Computed values

Compound & Symmetry & Case & Theory & Density of states within about 0.2 eV of the Fermi level [states/eV per atom] \\
\hline
trigonal TiVMoN$_{3}$ & No. 156 & at 4 GPa & DFT-LDA & 0.497 \\